With DFT-r2SCAN, we obtain for Au migration by the vacancy mechanism in TiSi2 (space group Fddd) (on Si's site, paired with a vacancy of Si, axes a < b < c) (remark: this method missed its lab check) a Q at fixed vacancy concentration of 0.37 eV.